| formula | space group | system | method | remark | result |
|---|---|---|---|---|---|
| quartz (SiO2) | P3_221, no. 154 | F atom occupying an O lattice site neighboring an interstitial H atom, total spin moment of 1 μB in the -1 charge state and 0 μB in the -2 charge state | r2SCAN | it has rearranged away from the named sites; one charge is never the lowest (negative U); the pair isn't bound at some charges; one vibration describes it poorly; such values missed their lab check | Huang–Rhys factor in charge state -1, starting from the geometry of charge state -2 48; effective phonon energy at charge -1, -1/-2 configuration coordinate 30 meV; Huang–Rhys factor in charge state -2, starting from the geometry of charge state -1 55; effective phonon energy at charge -2, -1/-2 configuration coordinate 33 meV; PL FWHM (0 K, hole capture, initial charge -2) 0.62 eV |
| amorphous In-Zn oxide (In:Zn = 1:3) | - | O atom (bonded to 2 In and 2 Zn; 3.15 Å from the defect) at an O vacancy (charge 0; the missing O was bonded to 3 In and 1 Zn; nearest metals In at 1.8 Å, In at 2.0 Å, Zn at 2.5 Å, In at 2.7 Å and In at 3.5 Å) | r2SCAN | not checked against measurements; a learned potential made the glass; it may ionize in a larger cell; with the core hole its sign may differ | initial-state oxygen 1s core-electron binding energy minus its mean value in the film without defects -0.05 eV; initial-state ΔBE(O 1s) vs. the same atom without the defect 0.00 eV |
| the aqueous equilibrium [Au(HSO4)(H2O)] ⇌ [Au(SO4)(H2O)]⁻ + H⁺ | - | ligand, in any protonation state: sulfate | DLPNO-CCSD(T)/CBS//B3LYP-D4 plus ωB97M-V/SMD solvation with no outer waters and a literature proton hydration energy | the same calculation in ωB97M-V/SMD missed its lab check; the method's mean absolute error on like measurements is 4.4 log units | dissociation constant (pKa, 25 °C) -2.0 |
| amorphous 2:1:1 indium-gallium-zinc oxide | - | In atom (bonded to 5 O; to 6 O without the defect; 3.24 Å from the defect) at interstitial H (charge -1; as a hydroxyl; nearest metals Zn at 2.6 Å, In at 2.7 Å, In at 3.0 Å, In at 3.1 Å and In at 3.1 Å) | HSE06 on r²SCAN geometries | such values missed their lab check, which had only other elements; a learned potential made the glass; metals trap two of the electrons, and in HSE06 such forms are almost never as stable as charge +1; includes a lasting rearrangement of the glass | C_Q (e²qQ/h) of ¹¹⁵In 328 MHz |
| m-HfO2 | - | Pd atom occupying a Hf lattice site, charge +2, spin 1, about C1 symmetry, nucleus: Hf with 7 O at 2.02 to 2.28 Å, 4.11 Å from the atom with the most spin | r²SCAN on HSE06 geometries | - | spin-up minus spin-down electron count in the atom's Voronoi cell -0.011 electrons |
| a shorted capacitor of tetragonal (P4mm) BaTiO3 (001) between Pt(001) electrodes | - | 17 cation planes thick, ending in TiO2, fcc Pt strained to fit the film, abrupt single-domain model, with Al in place of all the outermost cations at its top interface, polarized toward the top interface, reached by spontaneous reversal from the opposite polarity | PBEsol with a finer k-mesh on r²SCAN+rVV10 geometries | the same calculation in HSE06 missed its lab check; carriers spilled into the film in r2SCAN+rVV10, so barriers and fields reflect a pinned band edge, not the interface | E_C − E_F at the interface that the polarisation points away from 0.22 eV; n-type Schottky barrier with polarisation pointing towards the interface -0.13 eV; hole SBH at the interface on the tail side of the polarization vector 1.59 eV; hole Schottky barrier height with polarization pointing toward the interface 1.94 eV |
| ordered In0.25Al0.75P | P-43m, no. 215 | Pd atom occupying an In lattice site, atomically ordered alloy | r2SCAN | this charge state isn't settled | r_min(Pd–P), charge state q = +1 2.35 Å; off-centre displacement of the Pd atom at charge +1 0.16 Å; r_min(Pd–P), charge state q = 0 2.39 Å; off-centre displacement of the Pd atom at charge 0 0.01 Å; r_min(Pd–P), charge state q = -1 2.38 Å; off-centre displacement of the Pd atom at charge -1 0.13 Å |
| mono-F-terminated Ge(111), one F per top-layer Ge | - | etch step (*Ge)3GeF + MeOH(g) → (*Ge)3Ge(OCH3) + HF(g) (MeOH replacing F), lateral cell area of 1.25 nm² | HSE06-D3(BJ)//r²SCAN+rVV10 | r2SCAN+rVV10 missed its lab check on barriers | activation barrier relative to the adsorbed state 0.48 eV; apparent activation barrier relative to the separated reactants -0.07 eV; energy barrier of the back reaction from the adsorbed products 0.38 eV; max_(i<j) (E_j − E_i) along the reaction path, including desorption 0.48 eV |